Simulation summary

Nb2W2MoS10 (space group Cm) by r²SCAN+D3(BJ) → volume per atom 18 Å3/atom
6R-CaSi2 (space group R-3m), La substituting for Ca, 1 in 8 by r2SCAN meta-GGA → N(E) within ~0.4 eV of E_F 0.208 states/eV per atom
monoclinic In₃N₆Sc₂Y (space group C2/m, No. 12), (100) face, 13.9 Å thick by r2SCAN meta-GGA → mean distance to the closest neighbouring atom 2.278 Å, vertical distance between the film's topmost and bottommost nuclei 11.77 Å, shortest nearest-neighbor distance 2.204 Å
tetragonal CeOPRu (space group P4/nmm, No. 129), (100) face, 4.0 Å thick by DFT (PBE) → mean distance to the closest neighbouring atom 2.236 Å, vertical distance between the film's topmost and bottommost nuclei 2.492 Å, shortest nearest-neighbor distance 2.232 Å